Calculations on a Ga atom (bonded to 4 O; 3.73 Å from the defect) at interstitial H (charge -1; as H on metal; nearest metals Zn at 1.8 Å, In at 1.9 Å, Zn at 2.8 Å, Ga at 3.0 Å and Zn at 3.2 Å) in amorphous In-Ga-Zn oxide (In:Ga:Zn = 1:2:1) with r2SCAN (remark: such values missed their lab check; a learned potential made the glass; usually not the lowest form at this charge; includes a lasting rearrangement of the glass) yield a ⁷¹Ga quadrupole coupling C_Q (eQV_zz/h) of 17.9 MHz and an electric field gradient asymmetry parameter of 0.88.

With one-shot HSE06 on r²SCAN+rVV10 orbitals and geometries, we obtain for a free-standing (110) film of 5 cation layers cut from zinc blende (F-43m) AlN (indices defined for lattice constants 4.4, 4.4, 4.4 Å, nothing adsorbed) (remark: not checked against measurements; the k-mesh can miss a band edge) a mean electron affinity χ of the two faces, referenced to the bulk conduction band minimum of 2.69 eV.

With r²SCAN+rVV10, we obtain for an O atom (in CH4GaO; bonded to H and Ga; accepting an H bond from O) of the adsorbed product of the step O-GaMe2* + H2O → O-GaMe(OH)* + CH4 (earlier: GaMe3 binds at O-H and loses Me as CH4) on OH-terminated α-cristobalite SiO$_{2}$(101) bearing 4.9 single Si–OH groups per square nanometer (areal coverage of 0.61 per square nanometer) (remark: the product may have lower forms) a d(O–H) of 0.96 Å, a d(O–Ga) of 1.82 Å, a hydrogen-bond distance to the H of the donor O–H group of 1.63 Å and a height above the topmost non-hydrogen atom of the adsorbate-free surface of 1.3 Å.

With r²SCAN+rVV10, we obtain for the reaction Mo(PhEt)2 → C16H19Mo* + H* (by C-H scission; Mo(PhEt)2 = bis(ethylbenzene)molybdenum) at a full inhibitor layer of acetic acid (bound by AcOH → C2H3O* + O* + ½ H2; 3.9 per nm²), less one molecule per cell, on clean molybdenum (110) surface (A = 1.54 nm² per cell) (remark: not checked against measurements; an unconfirmed saddle; the adsorbed precursor is ionized, so this holds only at about one per cell; the inhibitors move aside, over an unknown barrier) an activation energy E$_{a}$ referenced to the adsorbed state of 0.51 eV.

Calculations on the copper interstitial (Cu$_{\mathrm{i}}$) in bixbyite indium oxide (Ia$\bar{3}$, No. 206) with HSE06 (remark: a lower state may be missing; less sure for a partly filled d or f shell; the host's gap may be too narrow; this method missed its lab check) yield a (2+/+) charge transition level above the VBM of 1.37 eV and a (2+/+) charge transition level below the CBM of 1.24 eV.

With HSE06, we obtain for a Si dangling bond (backed by three Si) with added H near the interface of Al2O3 on Si(001) (0.6 Å into the Si from interface 2, the lower (001) face of Si against Al2O3) (remark: one site in one model; a lower structure may be missing; this method missed its lab check) an E$_{b}$(H) at constant q = 0 (vs. free H atom, E$_{b}$ > 0 means bound) of 3.47 eV, a binding energy relative to an isolated H atom with the Fermi level at the Si valence band maximum (positive = bound) of 3.45 eV, a binding energy E$_{b}$ with respect to a free H atom (E$_{F}$ at Si mid-gap, E$_{b}$ > 0 if bound) of 3.47 eV and an E$_{b}$ vs. free H atom (E$_{F}$ = E$_{C}$ of Si, positive if bound) of 3.11 eV.

Calculations on the reaction Ru(EtCp)* + H2 → RuH(EtCp)* + H* (with that H on an atom that held the fragment) on amorphous Al2O3 with 7.2 OH per nm², carrying the product of O-H* + Ru(EtCp)2 → O-Ru(EtCp)* + EtCpH (1.11 nm² cell, gas at 10 Pa) with transition-state theory on rev-vdW-DF2//r²SCAN+rVV10 (remark: not checked against measurements; one patch of a glass that a learned potential made; the slab has a lower form) yield a log10(k_−1/s⁻¹) for the reverse step at 250 °C of 10.1.

With PBEsol, we obtain for Ge-doped t-Hf$_{0.5}$Zr$_{0.5}$O$_{2}$ (P42/nmc, 25% Ge on cation sites) (fully relaxed Hf$_{12}$Zr$_{12}$Ge$_{8}$O$_{64}$ supercell, one special quasi-random structure) (remark: the same calculation in r2SCAN+rVV10 missed its lab check; the monoclinic phase is strongly distorted; the tetragonal cell is distorted, and is tetragonal only on average) an energy difference from the monoclinic phase, E − E$_{monoclinic}$ of 6.2 meV per formula unit.

Calculations on the etch step (*Ge)2(*GeH)Ge(OH) + HCl(g) → (*Ge)2(*GeH)GeCl + H2O(g) (HCl replacing OH) on Ge(100)-(2×1) surface with one OH and one H per dimer (all OH on the same side of the dimer row) (at the Ge that starts bonded to O at 1.80, Ge at 2.44, Ge at 2.45 and Ge at 2.52 Å, whose 1.80 Å bond breaks, 1.28 nm² cell) with r²SCAN+rVV10 (remark: not checked against measurements) yield an E(separated products) − E(separated reactants) of -0.61 eV, an E(adsorbed products) − E(separated reactants) of -1.24 eV and an E$_{des}$ of the gaseous product of 0.63 eV.

With HSE06 + Boltzmann transport with a constant relaxation time, we obtain for hexagonal SrHg$_{3}$ (P6$_{3}$/mmc, No. 194) (relaxed using the r2SCAN functional) (remark: the same calculation in r2SCAN missed its lab check on Hall coefficients for a constant mean free path; a component's sign depends on the scattering that is assumed) a weak-field ordinary Hall coefficient at 295 K with the magnetic field along the a axis of -3.07 ×10⁻¹⁰ m³/C, an ordinary Hall coefficient R$_{0}$ in the low-field limit (T = 295 K, H ∥ c, negative for electrons) of 0.029 ×10⁻¹⁰ m³/C and an ordinary Hall coefficient R$_{0}$ in the weak-field limit at 295 K, averaged over directions (negative for electron-like carriers) of -2.04 ×10⁻¹⁰ m³/C.

With HSE06 on r²SCAN geometries, we obtain for an O atom (bonded to 3 In and 1 Zn; 3.09 Å from the defect) at interstitial H (charge -1; as H on metal; nearest metals Zn at 1.6 Å, Ga at 1.9 Å, Zn at 2.3 Å, Ga at 2.8 Å and Ga at 3.0 Å) in a-InGaZnO (In:Ga:Zn = 2:3:1) (remark: such values missed their lab check; a learned potential made the glass; usually not the lowest form at this charge) a ¹⁷O NMR quadrupolar coupling parameter C_Q of -0.58 MHz.

Calculations on the aqueous cleavage of the Ge-Si bond of GeH-Si at a corner of a ten-atom cage cut from silicon and capped with H, as on a (111) face, with Si elsewhere (a cluster model of SiGe) by F⁻ (3 added explicit waters, c(etchant) = 1 mol/L, direct no-adduct path instead of the lowest path located) with ωB97M-V/SMD//B3LYP-D4 (remark: this method missed its lab check; rough, as a constrained structure stands in for a saddle; ωB97M-V's barriers for Ge and SiGe are far above those from measured etch rates) yield an activation free energy at 25 °C (largest rise from the reactants or any earlier minimum) of 169.2 kJ/mol.

Calculations on La3HfSb5 (P63/mcm) (r2SCAN structure) with r²SCAN + Boltzmann transport with a constant mean free path (remark: this method missed its lab check; without dispersion, so weakly bound layers or chains may lie too far apart; may not be converged; so anisotropic that a polycrystal's value can lie far from the mean) yield a weak-field ordinary Hall coefficient at 295 K with the magnetic field along the a axis of 14.7 ×10⁻¹⁰ m³/C, an ordinary Hall coefficient R$_{0}$ in the low-field limit (T = 295 K, H ∥ c, negative for electrons) of 2.19 ×10⁻¹⁰ m³/C and an ordinary Hall coefficient R$_{0}$ in the weak-field limit at 295 K, averaged over directions (negative for electron-like carriers) of 10.5 ×10⁻¹⁰ m³/C.

Calculations on the tetragonal (P42/nmc) phase of ZrO$_{2}$ doped with Mg on 3.12% of cation sites, with 1.56% of the O sites vacant for charge compensation (polar-phase (001) in-plane lattice, ε$_{∥}$ = -2%, this phase in its lowest-energy epitaxial orientation, single quasirandom Zr$_{31}$MgO$_{63}$ supercell) with r²SCAN+rVV10 (remark: not checked against measurements) yield an ε$_{∞}$ (mean) of 5.05.

Calculations on the carbon interstitial (C$_{\mathrm{i}}$) in monoclinic hafnium oxide (P2$_{1}$/c, No. 14) with r²SCAN with HSE06 band edges (remark: a lower state may be missing; a charge may not be stable; the host's gap may be too narrow) yield a (2+/+) charge transition level above the VBM of 3.32 eV, a (2+/+) charge transition level below the CBM of 2.36 eV, a (+/0) charge transition level above the VBM of 3.54 eV and a (+/0) charge transition level below the CBM of 2.15 eV.

With PBEsol on rescaled r²SCAN geometries, we obtain for a free-standing 0.78 nm thick (111) film of cubic IrAl (Pm$\bar{3}$m, No. 221) (9 atomic layers, symmetric Al termination) (remark: not checked against measurements) an excess energy with respect to bulk at 0 K with metallic aluminum as the reference for surplus atoms of 0.344 eV per atom and a surface energy per nominal area at 0 K (excess atoms referenced to Al metal) of 1.60 J m⁻².